First-principles data

Task: estimate the DFT-HSE06 result for a neutral Ca-site vacancy (V_Ca) in CaZnIn in Pnma (24-atom cell).
Answer: density of states within about 0.4 eV of the Fermi level 0.371 states/eV per atom

Task: estimate the DFT-r2SCAN result for Nb6C3N in R3.
Answer: lattice constant a 5.427 Å and lattice constant c 15.12 Å

Q: What does DFT (LDA) give for TlHF2 in I4/mcm?
A: The calculated band gap is 3.40 eV.

Q: What does DFT-HSE06 give for Zn2Al3 in P-3m1?
A: The density of states within about 0.2 eV of the Fermi level is 0.328 states/eV per atom.

Task: estimate the DFT-r2SCAN result for a neutral Ni antisite on the Hf site (Ni_Hf) (14-fold site) in HfPdNiAl in P-6m2 (32-atom cell).
Answer: mean outward shift of the defect site's first shell of neighbours -0.069 Å and largest shift of a host atom 0.182 Å

Q: What does DFT (LDA) give for a 2D form of simple hexagonal graphite (C) (2 layers)?
A: The calculated band gap is 0.00 eV.
In experiments on C (graphene, P6/mmm), the band gap is 0.0 eV (monolayer).

Q: What does DFT-PBEsol give for a film with its surfaces parallel to the (10-10) planes of KCoCl3 (about 12 Å thick (on the ordered crystal's own axes), with Cs for the outermost K)?
A: The mean distance to the nearest neighbour is 2.580 Å, the height between the outermost atoms is 9.811 Å and the distance from a replaced site to the nearest atom of the rest of the film is 3.397 Å.

Task: estimate the DFT-PBEsol result for a (001) slab of ZrInSn in Cmcm (8.3 Å film).
Answer: density of states within about 0.2 eV of the Fermi level 0.722 states/eV per atom

Task: estimate the DFT-r2SCAN result for a (10-10) slab of MgSc2N in P6_3/mmc (5.5 Å film).
Answer: mean distance to the nearest neighbour 2.359 Å, distance between the film's outermost nuclei 6.488 Å and shortest distance between two atoms 2.130 Å

Q: What does DFT-PBEsol give for Sn6Ge5Si in P3m1?
A: The density of states within about 0.4 eV of the Fermi level is 0.201 states/eV per atom.

Q: What does DD-RSH-CAM give for Mg2Si2P3As in C2?
A: The calculated widest gap near the Fermi level is 2.082 eV and the calculated gap between filled and empty levels is 2.082 eV.

Task: estimate the r²SCAN+SOC result for a (010) slab of KSnH in P2_1/m (13.7 Å film) (remark: doubtful: it includes the strain energy of another functional's geometry).
Answer: surface energy 0.47 J/m²

Task: estimate the DFT-r2SCAN result for a P-for-N substitution (P_N) in Na3N in Pm-3m (1 in 8).
Answer: density of states within about 0.4 eV of the Fermi level 0.569 states/eV per atom

Q: What does DFT-r2SCAN give for a (110) slab of Hf3Pd5 in P4/mmm (4.8 Å film)?
A: The density of states within about 0.2 eV of the Fermi level is 0.817 states/eV per atom.

Task: estimate the DFT-HSE06 result for a neutral S-site vacancy (V_S) (next to 3 Cd and 1 Mg) in MgCd6ZnS8 in P-42m (32-atom cell).
Answer: calculated widest gap near the Fermi level 2.354 eV and calculated gap between filled and empty levels 2.354 eV

Q: What does HISS give for a (001) slab of YScN2 in I4_1/amd (9.3 Å film) (remark: doubtful: it includes the strain energy of another functional's geometry)?
A: The surface energy is 1.22 J/m².

Q: What does DFT-PBEsol give for a neutral O-site vacancy (V_O) (site 3 of 8) in ScAlNb2O8 in Cm (36-atom cell)?
A: The net spin moment of the cell is 1.983 μB.

Q: What does DFT-PBEsol give for La3RhO7 in Cmcm?
A: The volume is 14.0 Å³ per atom.

Q: What does DFT-r2SCAN give for a (110) slab of CoPtCu in P4mm (5.7 Å film)?
A: The work function is 5.02 eV.

Task: estimate the DFT-PBEsol result for In substituting for Mg in Mg2VO4 in Fd-3m (1 in 8).
Answer: lattice constant a 8.410 Å, mean distance from the doped site to its 6 nearest neighbours 2.154 Å and change in volume per atom 2.992 %

Task: estimate the HSE12s result for NbPt6Ni2 in C2/m.
Answer: calculated band gap 0.00 eV

Q: What does PET-OMat-S (machine-learned potential) give for LaNiCu2 in P6_3/mmc?
A: The bulk modulus is 83 GPa.

Q: What does HSE12s give for HfTi3Cr2Ir2 in I4mm?
A: The volume is 14.7 Å³ per atom.

Task: estimate the DFT (LDA) result for Sc substituting for Ti in TiCu2 in Fd-3m (1 in 8).
Answer: density of states within about 0.4 eV of the Fermi level 1.241 states/eV per atom, spin polarisation near the Fermi level 25.52 %, net spin moment of the cell 9.801 μB and largest spin moment on one atom 0.954 μB